Calculated properties

compound, system, theory, "d(Si-Si) of the new bond, product [angstrom]", "I–Si distance for the bond formed in the reaction, in the product [angstrom]"
hydrogen-passivated silicon (110) surface outside the reaction site, "reaction SiH2I2(g) → SiH2I* + I* (dissociative adsorption) at two bonded surface atoms (bare Si and bare Si), periodic surface cell, 1.25 nm²", r2SCAN+rVV10, 2.37, 2.49